compound & system & method & remark & avg. phonon-defect scattering rate (ΔM only, f = 0.5 THz) [ns⁻¹] & avg. phonon-defect scattering rate (ΔM only, f = 1 THz) [ns⁻¹] & avg. phonon-defect scattering rate (ΔM only, f = 1.5 THz) [ns⁻¹] & avg. phonon-defect scattering rate (ΔM only, f = 2 THz) [ns⁻¹] & avg. phonon-defect scattering rate (ΔM only, f = 3 THz) [ns⁻¹] & avg. phonon-defect scattering rate (ΔM only, f = 4 THz) [ns⁻¹] \\
\hline
c-In$_{2}$O$_{3}$ & Ba dopant on an In site (BaIn), S$_{6}$ site of the In sublattice, net charge -1, 1x10^20 defects per cm^3, ignoring scattering by free electrons and holes & HSE06 (partly with r2SCAN force constants) + T-matrix and Boltzmann transport & the same calculation in r2SCAN missed its lab check on dopants that give free carriers; rough, as an atom is too loosely held to be harmonic & 0.00057 & 0.0095 & 0.055 & 0.24 & 4.5 & 3.3 \\